r2SCAN predicts that cubic ScRuTe (F-43m, #216) has a line resistivity at 8 nm linewidth and 300 K (square cross-section, r2SCAN) of 55.8 uOhm cm.
r2SCAN gives BaCaRh2H6 (P4mm) a line resistivity at 8 nm linewidth and 300 K (square cross-section, r2SCAN) of 5.0 uOhm cm.
r2SCAN gives hexagonal ThIrSb (P6_3mc, #186) a line resistivity at 8 nm linewidth and 300 K (square cross-section, r2SCAN) of 130.8 uOhm cm.
r2SCAN predicts that tetragonal HfTe (P4/nmm, #129) has a line resistivity at 8 nm linewidth and 300 K (square cross-section, r2SCAN) of 99.5 uOhm cm.
r2SCAN gives hexagonal ThRhAl (P-62m, #189) a line resistivity at 8 nm linewidth and 300 K (square cross-section, r2SCAN) of 39.8 uOhm cm.
r2SCAN gives orthorhombic SrIrGe2 (Cmcm, #63) a line resistivity at 8 nm linewidth and 300 K (square cross-section, r2SCAN) of 34.3 uOhm cm.
r2SCAN predicts that MgRh2Al (Fm-3m) has a line resistivity at 8 nm linewidth and 300 K (square cross-section, r2SCAN) of 15.8 uOhm cm.
r2SCAN gives hexagonal titanium arsenide (P6_3/mmc, #194) a line resistivity at 8 nm linewidth and 300 K (square cross-section, r2SCAN) of 53.4 uOhm cm.